1. Ti3W2MoB4 (space group Amm2): r²SCAN heat of formation -0.7 eV/atom
2. ThRhCd2 (space group Cmcm): r²SCAN heat of formation -0.5 eV/atom